DFT results

Formula	Space group	Method	Remark	Energy of mixing from CaF2 and MgF2 in the Fm-3m structure [meV/atom]
CaMgF₄	P4/mmm, No. 123	DFT (PBE)	doubtful: it includes the strain energy of another functional's geometry	42.23
CaMg3F8	Pm-3m	DFT (PBE)	doubtful: the cell and its end members may not have kept one structure	37.21